* Ga11AlO18 [P3]: r2SCAN+rVV10 net magnetic moment μ 0.00 Bohr magnetons per atom
* Dy2MgSiO6 [P21/c, no. 14]: r2SCAN (remark: 4f moments left out) net magnetic moment μ 0.00 Bohr magnetons per atom